1. Ag1 Ca4 Mg3 Sr4 (P1), under an applied pressure of 1 GPa: GGA-PBEsol computed band gap 0.00 eV
2. Ba3 S1 Se2 (Immm), +1.5% [001]/[100] shear strain: r²SCAN computed band gap 2.40 eV
3. Al2 La1 Pd2 (P4/nmm), biaxial ε_∥ = +1.5%, (001) plane: HSE computed band gap 0.00 eV
4. Na1 O5 P1 Zr1 (C2/c): TM computed band gap 4.21 eV
5. PdZnO2 (R-3m), +5.4% shear strain between [1-100] and [0001]: r²SCAN+rVV10 computed band gap 0.00 eV
6. Ca1 O4 Ti2 (Cmcm), +1.5% [100]/[001] shear strain: r²SCAN computed band gap 0.00 eV
7. Ge1 Ir4 Si3 Zr4 (Pm), -4.5% [100] uniaxial strain: r²SCAN computed band gap 0.00 eV
8. Ir1 Li1 O6 Si2 (R3): HSE computed band gap 4.54 eV
9. cubic SrNbO3: TPSS computed band gap 0.00 eV
10. Co1 Hf1 Nb1 Si2 (I-4m2): r²SCAN computed band gap 0.00 eV
11. Al1 Hf1 N3 Nb1 (P3m1): HSE12s computed band gap 0.00 eV
12. Ag1 F6 Pt1 (R-3), under an applied pressure of 8 GPa: LDA computed band gap 0.00 eV
13. Cr1 O6 Sb2 (P42/mnm): HSE computed band gap 0.00 eV
14. Fe6TlSn (P4/mmm): OFR2 computed band gap 0.00 eV
15. C2 N2 Se1 (Cmce): HISS computed band gap 5.48 eV
16. Ge1 Si6 Sn1 (I-4), biaxial ε_∥ = -1.2%, (100) plane: HSE computed band gap 0.92 eV